Compound & Symmetry & System & Theory & Result \\
\hline
VAcO4 & P21/c & temperature: 600, mass of: Ac, mass: 138.9 & Boltzmann equation in r2SCAN+U, with Ac's mass set to 138.9 & coherence fraction κ_C/κ_L at 600 K (r2SCAN+U, BTE, one element's mass changed) 32.72 %; proportion of heat-carrying phonon scattering caused by 4-phonon interactions at 600 K (Peierls-Boltzmann equation, r2SCAN with a Hubbard U correction, one element assigned a different mass) 15.1 %; phonon MFP at 50% κ_L accumulation at 600 K from the r2SCAN+U BTE with the atomic mass of one element modified 6.6 nm; a-axis lattice thermal conductivity at 600 K (BTE, r2SCAN+U, atomic mass of one element modified) 1.42 W/(m K); κ_lat,b(600 K) from r²SCAN+U BTE calculations with the mass of one atomic species changed 1.48 W/(m K); c-axis lattice thermal conductivity at 600 K from the Boltzmann transport equation in r2SCAN+U with the atomic mass of one element modified 1.81 W/(m K) \\
Mg3Sr3Li7O3F13 & P4/nmm & - & r²SCAN & heat of formation -3.44 eV per atom \\
MgNaBr2Cl & Pnma & - & r²SCAN & rigidity modulus 16 GPa; Young's modulus of elasticity 42 GPa \\
CaCeN2 & R-3m & - & r²SCAN & magnetic moment per atom 0.00 μB/atom \\
AuSiAs & R3m & - & HSE06+D3 & high-frequency dielectric constant 10.96; frequency of the lowest-lying optic mode at the zone centre 81 cm-1; ω_max(Γ) with LO–TO splitting 506 cm-1 \\
B3P3H12F4(2-11) surface & P1 & - & r2SCAN+rVV10 & surface energy σ 0.19 J/m^2 \\
Na2S3 & C2/c & gap: HSE06, wavelength: 589, thickness: 500 & r2SCAN+rVV10 with independent particles and HSE06's gap, at 589 nm & refractive index at 589 nm (for photon energies below the direct gap) 2.19; Δn at 589 nm (for hν < direct E_g) 0.680 \\
LuCa2Se2S & P-3m1 & - & r²SCAN & minimum plasma energy over polarizations 1.93 eV; principal plasma energy ratio ħω_p,mid/ħω_p,max 1; solar absorptance of a flat surface 58 %; daylight transmittance at a film thickness of 10 nm 94 %; localised surface plasmon Q factor (−ε_1/ε_2) for 633 nm light 0.00; 633 nm reflectivity 4 % \\
InAsSe3 & C2/m & - & r2SCAN+rVV10 & rigidity modulus 17 GPa; Young's modulus of elasticity 42 GPa \\
InFe3O6 & Ia-3 & - & r2SCAN+U & volumetric mass density 5.66 g/cc; energy above the convex hull of competing phases 55 meV/atom \\
Mn3Sb & Cmcm & - & r²SCAN & largest atomic magnetic moment 4.16 μB; magnetization 0.00 T; magnitude of the spin polarization at the Fermi level 0.00 %; energy by which FM order is favored over the best competing order -126 meV per magnetic atom \\
AlAuS2 & I-42d & - & r²SCAN & magnetic moment per atom 0.00 μB/atom \\